DFT results

At the r²SCAN+rVV10 level, SOCl$_{2}$ on clean Ru(0001) (coverage 0.99 per nm², reacted: split into SO (on Ru) and 2 × Cl (on Ru), 2 S-Cl bonds opened) shows a nonlocal dispersion contribution to the adsorption energy of -0.63 eV. At the ωB97X-D3(BJ) level, the abstraction ReCl$_{5}$(g) + SiH$_{3}$(g) → ReCl$_{4}$(g) + SiH$_{3}$Cl(g) shows a reaction entropy ΔS$_{r}$ (298 K, 1 bar) of 18.0 J/(mol K) and a ΔZPE of reaction of 7.8 kJ mol⁻¹. At the HSE06 on r²SCAN geometries level, a Ga atom (bonded to 4 O; 3.68 Å from the defect) at an O vacancy holding one H (charge -1; as H on metal; the missing O was bonded to 2 In and 1 Zn; nearest metals In at 1.6 Å, In at 1.8 Å, Zn at 2.2 Å, Zn at 2.6 Å and In at 3.4 Å) in low-density amorphous InGaZnO$_{4}$ (5.24 g/cm³) (remark: such values missed their lab check; a learned potential made the glass; metals trap two of the electrons, and in HSE06 such forms are almost never as stable as charge +1; the sign means little, as η is near 1) shows a ⁷¹Ga NMR quadrupolar coupling parameter C_Q of -7.8 MHz. According to ωB97X-D3(BJ), gaseous TaO2F⁻ (doublet, anion of: fluorodioxotantalum) has a Ta Hirshfeld charge of 0.42 e, a Hirshfeld atomic charge of each O of -0.55 e, a F Hirshfeld charge of -0.32 e, a Hirshfeld spin on Ta of 0.99, a Hirshfeld spin population per O atom of 0.00 and a Hirshfeld spin on F of 0.01. According to RPBE//rev-vdW-DF2, SiHCH2CHCH2 adsorbed on Co/Si-terminated CoSi(100) (remark: the same calculation in rev-vdW-DF2 missed its lab check) has a formation energy taking CH$_{4}$(g), SiH$_{4}$(g) and H$_{2}$(g) as reference states of 2.46 eV. According to r2SCAN meta-GGA, an O atom (bonded to 2 In and 2 Zn at 1.99 to 2.17 Å) in amorphous phase of In-Ga-Zn-O with 3:1:1 cation stoichiometry (defect-free, melt-quenched sample 3) (remark: such values missed their lab check; a learned potential made the glass) has a ¹⁷O quadrupolar coupling constant C_Q of 3.10 MHz and an EFG tensor asymmetry of 0.66. According to LC-ωPBE-D3(BJ)/SMD//B3LYP-D4, the conversion of HF and SiH(OH)$_{3}$ to SiF(OH)$_{3}$ and H$_{2}$ in an aqueous medium (undissociated solutes at 1 mol L⁻¹ in pure water, no explicit solvent molecules) (remark: checked against only a few measurements; the continuum hydrates HF too weakly) has a free-energy change ΔG from reactants to products at 25 °C of -117.7 kJ mol⁻¹. According to ωB97M-V//ωB97X-D3(BJ), the SH⁻ + Si(SH)$_{3}$ fragmentation channel in DEA to gaseous Si(SH)$_{4}$ (remark: not checked against measurements) has a thermochemical threshold at 0 K of 1.48 eV. At the RPBE//rev-vdW-DF2 level, MoF$_{2}$* → MoF* + F* on Mo(110) precovered with 3.6 F/nm² (cell cross-section 1.12 nm^2) (remark: this method puts whole depositions too far uphill) shows a ΔE$_{rxn}$ (species adsorbed separately) of 0.04 eV. At the r²SCAN-D4/SMD//B3LYP-D4 with no outer waters level, the aqueous conversion of [Cu(H2PO4)(H2O)5]⁺ (octahedral, doublet, ligand bound by 1 phosphoryl O, protonated at phosphoryl O ×2) to [Cu(H2PO4)(H2O)3]⁺ (square planar, doublet, ligand bound by 1 phosphoryl O, protonated at phosphoryl O ×2) (balanced by liquid water; ligand, in any protonation state: phosphate) (remark: not checked against measurements) shows a ΔG° at 25 °C of 12.6 kJ mol⁻¹. At the r²SCAN molecular dynamics level, one impact of a neutral 25 eV Ar atom on dimerized Si(100) (2×1) with a single H chemisorbed on every dimer atom (incident along the normal, on a line that passes 0.35 Å from H 1.4 Å above the top and 0.28 Å from Si at the top, slab at 0 K, depths below the host's highest atom, negative above it) (remark: one trajectory, not a mean) shows a depth of the projectile at t = 34.7 fs of -1.10 angstrom, a depth of the projectile at t = 56.9 fs of -0.62 angstrom, a depth of the projectile at t = 116.4 fs of -0.42 angstrom, a depth of the projectile at t = 182.6 fs of -0.68 angstrom, a depth of the projectile at t = 291.3 fs of -2.28 angstrom and a depth of the projectile at t = 353.5 fs of -3.35 angstrom. According to r²SCAN on HSE06 geometries, a Ga-on-Hf substitution in HZO (Pc, No. 7) (polar orthorhombic phase, Hf and Zr in alternate (001) planes, charge +1, spin 1, about C1 symmetry, nucleus: Ga with 5 O at 1.90 to 2.04 Å, part of the defect, 2.01 Å from the atom with the most spin) (remark: a lower, rearranged state exists) has an e²qQ/h for ⁶⁹Ga of -15.3 MHz and a site spin magnetisation (Voronoi-cell integration) of -0.011 electrons. At the ωB97M-V/C-PCM//B3LYP-D4 level, boron–fluorine bond rupture by water in [B(OH)F$_{2}$–F]⁻(aq) (3 further explicit waters, in pure water, dissociative path) (remark: this method missed its lab check) shows a reactant-complex free energy at 25 °C, referenced to the free reactants of 12.5 kJ mol⁻¹, a G(intermediate) − G(separated reactants) at 25 °C (bond cleaved, no new bond in its place) of 84.4 kJ mol⁻¹ and a product-complex free energy at 25 °C, referenced to the free reactants of 33.1 kJ mol⁻¹. At the HSE06//r²SCAN+rVV10 level, the removal of one surface atom as H2O(g) on rearranged form of hydroxylated hexagonal La2O3(0001), with OH, after adsorbing 1.7 HF per nm² (1.20 nm² cell) (remark: not checked against measurements; a rebuilt layer, which a real surface needn't reach; an upper bound) shows an E$_{rem}$, lowest value among the sites found, any ligands sourced from the surface of 0.91 eV. According to HISS, a Nb-on-Ga substitution in wurtzite gallium nitride (total magnetization (μB): 0 for q = +2, 1 for q = +1) (remark: this method missed its lab check) has a (+2/+1) thermodynamic transition level above the valence band edge of 2.56 eV and a (+2/+1) thermodynamic transition level below the conduction band edge of 1.50 eV. At the transition-state theory on optB88-vdW//r²SCAN+rVV10 level, the reaction MoCl5 → MoCl4* + Cl* at a full inhibitor layer of acetic acid (bound by AcOH → C2H3O2* + ½ H2; 7.2 per nm²), less one molecule per cell, on bare platinum(111) (A = 1.67 nm², P = 10 Pa) (remark: not checked against measurements; each molecule is taken to wait as the bound ion; the adsorbed precursor is ionized, so this holds only at about one per cell; the inhibitors move aside, over an unknown barrier; with estimated vibrations) shows a log10 of the first-order rate constant for reaction of the adsorbed species, in s⁻¹, at 400 °C of -0.6.